Computed values

Crystal	Space group	System	Theory	Remark	Result
wurtzite ZnO	P63mc	N on O's site next to S on O's site, charge +2, spin 1/2, about C1 symmetry, nucleus: Zn with 3 O at 1.92 to 1.95 Å and 1 S at 2.33 Å, 3.24 Å from the atom with the most spin	PBEsol on HSE06 geometries	-	quadrupole coupling eQVzz/h of ⁶⁷Zn 25.7 MHz; net spin on the atom (in its Voronoi cell) 0.008 electrons
pre-reactive complex for the protonolysis reaction Al(CH₃)₂Cl + CH₃CH₂OH → Al(CH₃CH₂O)(CH₃)Cl + CH₄ in the gas phase	-	singlet spin state	ωB97X-D3(BJ)	-	entropy at 298 K and 1 bar relative to the separated reactants -165.9 J/(mol K); total Hirshfeld charge on the first reactant's atoms -0.30 e
Ge/Sn co-doped tetragonal ZrO₂ (P42/nmc) with 3.12% Ge and 3.12% Sn on the cation sites	-	zero pressure, one Zr₃₀GeSnO₆₄ SQS	DFT-PBEsol	the same calculation in r2SCAN+rVV10 missed its lab check	mean static permittivity (at fixed strain) 46.1; lowest principal static permittivity (at fixed strain) 20.4; middle principal static permittivity (at fixed strain) 58.1; highest principal static permittivity (at fixed strain) 59.9
SrTiO₃ glass	-	reaction Ti-O + NH3 → Ti-NH2 + H-O of one molecule with one Ti-O bond, for cleavage of an individual 1.77 Å Ti–O bond chosen for a low-lying transition state, target Ti bearing 5 O, departing O shared by 1 Ti and 3 Sr at 91°, 100° and 147° to that bond	r²SCAN on r²SCAN+rVV10 geometries	not checked against measurements; a learned potential made the glass; other bonds change too; the search is unsure in glasses with a metal	energy of the molecule beside the bond before it reacts (relative to the free gas and the empty glass) 0.47 eV
reduced-density amorphous InGaZnO₄ (ρ = 5.24 g cm⁻³)	-	O atom (neighbours Ga at 1.85 Å (which has 4 O), Ga at 1.86 Å (4 O), In at 2.14 Å (5 O)), quenched sample no. 7, free of defects, convolved with a 1 eV broadening function, energies calibrated on the observed peak of ZnO	LAK with a full core hole on r²SCAN geometries	such values missed their lab check; a learned potential made the glass	onset of the O K-edge absorption (where the cross-section reaches 0.25 Mb) 532.21 eV; centroid of the O K-edge absorption (over 528 to 548 eV) 538.60 eV; peak energy of the O K-edge absorption (1st of 3 peaks) 536.1 eV; peak energy of the O K-edge absorption (2nd of 3 peaks) 538.8 eV; peak energy of the O K-edge absorption (3rd of 3 peaks) 541.0 eV
Ba:Hf₀.₅Zr₀.₅O₂ in the antipolar Pbca phase, 3.12 cation% Ba, with compensating V_O on 1.56% of O sites	-	epitaxial constraint: polar phase (111), biaxial strain -2%, orientation of lowest energy for this phase, 1 SQS, Zr₁₆Hf₁₅BaO₆₃	DFT-PBEsol	not checked against measurements	energy relative to the polar Pca21 film -25.8 meV per formula unit
the gas-phase protolysis SnClI3 + HI → SnI4 + HCl	-	-	transition-state theory with Eckart tunneling on r²SCAN-D4//ωB97X-D3(BJ)	the same calculation in ωB97M-V missed its lab check on rates	log10 of the rate constant in cm³ molecule⁻¹ s⁻¹ (100 °C, high-pressure limit) -22.5; log10 of the rate constant in cm³ molecule⁻¹ s⁻¹ (200 °C, high-pressure limit) -20.6; log10 of the rate constant in cm³ molecule⁻¹ s⁻¹ (300 °C, high-pressure limit) -19.3; log10 of the rate constant in cm³ molecule⁻¹ s⁻¹ (400 °C, high-pressure limit) -18.4
BH₃* + F* → BH₂* + HF* over Ru(0001) at an F precoverage of 11.8 per nm²	-	lateral cell area: 1.02 nm²	harmonic transition-state theory on rev-vdW-DF2	this method missed its lab check on clean surfaces' barriers; an adsorbed state may be short-lived; only an estimate, as no saddle converged	log10 of the backward rate constant in s⁻¹ (300 °C, per site at unit coverages) -7.2
aqueous [Mo(C₆H₅O₇)(H₂O)₃] complex	-	octahedral, quartet, ligand bound by 1 alcohol O and 2 carboxyl O, protonated at carboxyl O; ligand, in any protonation state: citrate	ωB97M-V/SMD//B3LYP-D4 with no outer waters	-	HOMO energy -8.139 eV; LUMO energy (may be a diffuse state) 0.520 eV; continuum solvation energy -349.6 kJ/mol; dipole moment 28.21 D
cubic platinum dialuminide (PtAl₂)	Fm-3m	unsupported 0.49-nm-thick nanosheet with (100) faces, made, conduction along [011] at 300 K, 3 layers of atoms, each face ending in aluminum	DFT (r2SCAN)	not checked against measurements	ballistic conductance per width (Fermi level shifted by -0.2 eV) 4.45 G₀/nm; ballistic conductance per width (Fermi level shifted by -0.1 eV) 4.45 G₀/nm; ballistic conductance per width (Fermi level shifted by +0.1 eV) 4.32 G₀/nm; ballistic conductance per width (Fermi level shifted by +0.2 eV) 4.18 G₀/nm
gas-phase reaction of RuCl₄ with H₂O giving the oxidative-addition product RuH(OH)Cl₄	-	-	ωB97X-V	a structure keeps a stray imaginary mode; spin-contaminated; a species has a lower, rearranged form; the path may end in a higher isomer of the product	Hirshfeld charge on the Ru in the product 0.54 e
a single Ag adatom on Co(0001) under 1.5% of biaxial compression	-	-	transition-state theory on RPBE	not checked against measurements; only a scale, as the barrier is under 3 kT	rate per path of hopping in the easiest direction (25 °C) 2.8e+11 s⁻¹; rate per path of hopping in the easiest direction (100 °C) 3.6e+11 s⁻¹; rate per path of hopping in the easiest direction (250 °C) 4.7e+11 s⁻¹; rate per path of hopping in the easiest direction (400 °C) 5.5e+11 s⁻¹
H₃PO₄ attack with Si–N bond breaking at the Si(NH₂)₂-NH site of a Si(NH₂)₂NH(SiH₂NH)₃ ring cluster representing silicon nitride in aqueous medium	-	3 added explicit waters, c(etchant) = 1 mol/L, along the associative path	r²SCAN-D4/SMD//B3LYP-D4	this method missed its lab check; the change with temperature is unreliable; ωB97M-V's Si-N barriers are far below those from measured etch rates	log10 of the Eyring rate per bond in s⁻¹ (80 °C, 1 mol/L of etchant) 7.5; log10 of the Eyring rate per bond in s⁻¹ (160 °C, 1 mol/L of etchant) 7.7
[Mn(NO₃)(H₂O)₅]⁺(aq) + NO₃⁻(aq) ⇌ [Mn(NO₃)₂(H₂O)₄](aq) + H₂O	-	ligand, in any protonation state: nitrate	ωB97M-V/C-PCM//B3LYP-D4 with no outer waters	the same calculation in ωB97M-V/SMD missed its lab check	log10 of the binding constant at 25 °C 2.7
surface reaction SiHF(a) → SiF(a) + H(a) on the Si termination of HfSi(210) (unit cell axes b < c < a)	-	-	rev-vdW-DF2	-	Si-H distance in the transition state (breaking bond) 2.17 Å; magnitude of the transition state's imaginary frequency (rigid slab) 613 cm-1; net Bader charge on the adsorbate in the transition state -0.75 e; zero-point correction to the forward barrier -0.08 eV
gaseous Zr(OMe)4(NCMe)	-	name: (acetonitrile)tetramethoxozirconium	ωB97M-V//ωB97X-D3(BJ)	-	share of the extra electron's orbital in the rearranged anion that lies outside the free atoms' occupied shells 7 %; root-mean-square radius of the extra electron's orbital in the rearranged anion 1.9 Å
In₂O₃ in the amorphous phase	-	O atom (bonded to 3 In; 2.82 Å from the defect) at an O vacancy (charge +2; the missing O was bonded to 4 In; nearest metals In at 2.2 Å, In at 2.6 Å, In at 2.7 Å, In at 2.8 Å and In at 3.6 Å)	DFT (r2SCAN)	not checked against measurements; a learned potential made the glass; includes a lasting rearrangement of the glass; without the cell's charged background, about 0.2 eV higher per unit of positive charge; with the core hole its sign may differ	initial-state O 1s binding-energy shift (relative to its element's mean in the defect-free film) 0.06 eV; initial-state O 1s binding-energy shift (relative to the same atom without the defect) 0.36 eV
hydroxylated α-Al₂O₃(0001) surface with 15.3 bridging OH groups per nm²	-	band of the bend of OH bonded to two Al (the highest in wavenumber of 3 such; one mode per cell) at the reacting site before the step O-SiMe3* + Al2Me6 → O-Al2Me5* + SiMe4 (earlier: SiMe3(NMe2) binds at O-H and loses NMe2 as HNMe2), A_cell = 1.4 nm²	rev-vdW-DF2	such values missed their lab check in r2SCAN+rVV10	harmonic wavenumber 946 cm-1
aqueous conversion of [Cd(C2H7O7P2)(H2O)4]⁺ (octahedral, singlet, ligand bound by 1 alcohol OH and 1 phosphoryl O, protonated at coordinated alcohol O and phosphoryl O ×3) to [Cd(C2H7O7P2)(H2O)5]⁺ (octahedral, singlet, ligand bound by 1 phosphoryl O, protonated at alcohol O and phosphoryl O ×3)	-	balanced by liquid water; ligand, in any protonation state: 1-hydroxyethane-1,1-diphosphonate	r²SCAN-D4/SMD//B3LYP-D4 with no outer waters	not checked against measurements	standard Gibbs energy change at 25 °C 2.6 kJ/mol
ScCl₃ adsorbed on (111)-oriented, Al/Sc-terminated Al₃Sc after prior adsorption of 8.6 CH₃ per nm²	-	lateral cell area: 1.16 nm²	RPBE//rev-vdW-DF2	the same calculation in rev-vdW-DF2 missed its lab check on clean surfaces; the layer rearranges into a higher form than its reference, and a lower one may exist; it binds differently on the clean surface	change in adsorption energy from the clean surface (positive if weaker) 0.99 eV
zincblende gallium(III) arsenide	-	Mo-for-Ga substitution, spin magnetic moments of 2 and 1 μB in charge states +1 and 0, respectively	DD-r²SCAN	the spin is unsure; such values missed their lab check	emission width at 0 K (electron capture at charge +1) 0.10 eV; emission width at 0 K (hole capture at charge 0) 0.09 eV
amorphous ternary oxide containing indium and zinc in a mole ratio of 1 to 3	-	In atom (bonded to 5 O; 3.52 Å from the defect) at an O vacancy with one H 3.4 Å away (charge -1; as H on metal; the missing O was bonded to 4 Zn; the metals nearest to the vacant site are In at 1.8 Å, Zn at 1.9 Å, Zn at 1.9 Å, Zn at 2.7 Å and Zn at 3.1 Å)	LAK on r²SCAN geometries	such values missed their lab check, which had only other elements; a learned potential made the glass; it may ionize in a larger cell; metals trap two of the electrons, and in HSE06 such forms are almost never as stable as charge +1; the sign means little, as η is near 1	quadrupole coupling C_Q of ¹¹⁵In 260 MHz
gaseous SF2Cl	-	name: chlorodifluorosulfur	binary-encounter-Bethe (BEB) theory on G0W0 levels//ωB97X-D3(BJ)	not checked against measurements	electron energy at the peak of the ionization cross section 86 eV
amorphous InGaZnO_x (In/Ga/Zn molar ratio 3/1/1)	-	O atom (bonded to 3 In and 1 Ga; 3.12 Å from the defect) at an O vacancy holding one H (charge +1; as H on metal; the missing O was bonded to 2 In and 2 Zn; nearest metals Zn at 1.7 Å, Zn at 1.8 Å, In at 2.5 Å, In at 2.7 Å and Zn at 3.6 Å)	LAK on r²SCAN geometries	such values missed their lab check; a learned potential made the glass	quadrupole coupling C_Q of ¹⁷O 4.08 MHz